Calculated properties

| formula | space group | functional | energy at which optical absorption first reaches 10 per micrometre [eV] | 589 nm reflectivity [%] | optical constant n at 589 nm | extinction coefficient κ (λ = 589 nm) | optical constant n at 193 nm | extinction coefficient κ (λ = 193 nm) |
|---|---|---|---|---|---|---|---|---|
| Zn6Te5Se | No. 23 | DFT-HSE06 | 2.787 | 31.80 | 3.583 | 0.111 | 1.558 | 2.384 |